{"compound": "rhombohedral intermetallic Pd₃PtIn₄", "space_group": "R3̄m", "method": "DFT-r2SCAN", "resistivity times mean free path along worst axis [×10⁻¹⁶ Ω m²]": 10.6}
{"compound": "tetragonal intermetallic FeNiIr₂", "space_group": "I4̄m2", "method": "DFT-r2SCAN", "resistivity times mean free path along worst axis [×10⁻¹⁶ Ω m²]": 12.1, "spin polarisation of current [%]": 23}
{"compound": "monoclinic calcium silver silicide (Ca₈Ag₂Si)", "space_group": "Cm", "method": "DFT-r2SCAN", "resistivity times mean free path along worst axis [×10⁻¹⁶ Ω m²]": 68.9, "spin polarisation of current [%]": 38}
{"compound": "monoclinic intermetallic Ca₅Pt₂Sn₅", "space_group": "C2/m", "method": "DFT-r2SCAN", "resistivity times mean free path along worst axis [×10⁻¹⁶ Ω m²]": 26.6}